First-principles data

a silicon vacancy near the interface between SiO2 and Si0.5Ge0.5(001) strained to the Si lattice (7.9 angstroms inside the Si0.5Ge0.5 from interface 1, at a site with 2 Ge and 2 Si bonds) was studied in TASK (remark: one site in one model; one charge is only metastable; the defect moves or rebonds away from this site; the same calculation in HSE06 missed its lab check), where its (-2/-3) charge transition level above the VBM of Si0.5Ge0.5 equals 0.97 eV.